With r2SCAN, we obtain for hexagonal DyPt2In (P6_3/mmc) a shear modulus μ of 41 GPa and a Young's modulus of 113 GPa.
With HSE06, we obtain for orthorhombic Sr2BiFeSe5 (Pnma) a calculated electronic band gap of 1.6 eV.
With r2SCAN, we obtain for the monoclinic Cu2ScO4 (110) surface (C2/c) (remark: may be polar) a specific surface energy of 1.4 J/m².
Calculations on a neutral Mg vacancy defect in chalcopyrite MgSiP2 with r2SCAN yield a change in net spin moment caused by a single vacancy of 0.00 μB.
With RPA, on RPBE's structures, we obtain for the monoclinic Tb3Be2Ge4 (001) surface (C2/m) (sites: 2) a RPA adsorption energy of CO of -0.53 eV.
With r2SCAN+rVV10, we obtain for triclinic MnB11S12O54 (P1) a bulk modulus B0 of 37 GPa.
With r2SCAN+rVV10, we obtain for MgCdSe2 (Pna21) a mass density of 4.50 g/cm3, an energy relative to the most stable decomposition products of 11 meV/atom and a cohesive energy of 3.23 eV/atom.
With r2SCAN+rVV10, we obtain for triclinic HgAlI4 (P-1) a mass density of 5.28 g/cm3, an energy relative to the most stable decomposition products of -19 meV/atom and a cohesive energy of 2.32 eV/atom.
Calculations on the orthorhombic NbMo3B4 (211) surface (Amm2) with RPBE yield a RPBE ΔE_ads(*O) of -1.14 eV, a RPBE ΔE_ads(*C) of 1.31 eV and a carbon adsorption energy minus oxygen adsorption energy calculated with the RPBE functional of 2.45 eV.
With r2SCAN+rVV10, we obtain for the triclinic Fe4Ni3 (013) surface (P-1) a work function Φ of 5.0 eV.
Calculations on NiBe8Si7As12P4 (P1) with r2SCAN yield a volume per atom of 18 Å^3/atom.
With r2SCAN+rVV10, we obtain for the monoclinic Li3Ba2NbN4 (10-1) surface (C2/c) an IP of 2.2 eV.
With band alignment in G0W0 (on r2SCAN's bands), we obtain for the orthorhombic Mg2Ga2O5 (010) surface (Ima2) (remark: about 0.5 eV less on a face of like energy) a G₀W₀ ionisation potential (IP) of 8.64 eV and an E_vac − E_CBM (G0W0, most stable face) of 3.96 eV.
With DD-RSH-CAM with spin-orbit coupling, we obtain for monoclinic In7SbSi8O28 (C2) a calculated electronic band gap of 4.8 eV.
With r2SCAN, we obtain for orthorhombic Ca6Pt5 (Immm) an E_f of -0.9 eV/atom.
With r2SCAN+rVV10, we obtain for rhombohedral Pd7MoSe16 (R-3) a bulk modulus B0 of 101 GPa.